DFT results

| Compound | Symmetry | System | Theory | Remark | Hole mass (harmonic mean over directions) [m_e] |
|---|---|---|---|---|---|
| MnTiO3 | R3c | at 4 GPa | BLYP | doubtful | 4.667 |